First-principles data

Q: What does rev-vdW-DF2 give for Ta on Mo's site beside O on S's site in free-standing monolayer 2H-MoS2 (remark: not checked against measurements)?
A: The binding energy Eb (neutral defects, positive if bound) is 0.35 eV.

Task: estimate the rev-vdW-DF2 result for Ru substituting for W adjacent to V_S in free-standing monolayer 2H-WS₂ (remark: not checked against measurements).
Answer: binding energy Eb (neutral defects, positive if bound) 1.59 eV

Task: estimate the r²SCAN+rVV10 result for W on Se's site beside a vacancy of Se across the layer in free-standing monolayer 2H-WSe2 (remark: not checked against measurements).
Answer: binding energy Eb (neutral defects, positive if bound) 0.75 eV

Task: estimate the rev-vdW-DF2 result for Ti_Mo–H_ad defect pair in a free-standing trigonal-prismatic (2H) MoTe₂ monolayer (remark: the same atoms are lower as another defect; not checked against measurements).
Answer: binding energy Eb (neutral defects, positive if bound) 1.15 eV